Formula, System, Functional, Largest Cl–Ti–N bond angle [degrees]
gaseous TiCl4(py)⁺, "doublet, cation of: tetrachloro(pyridine)titanium", ωB97X-D3(BJ), 149